r²SCAN predicts that NASICON-type magnesium titanium phosphate has a cell volume per atom of 12.5 Å3/atom.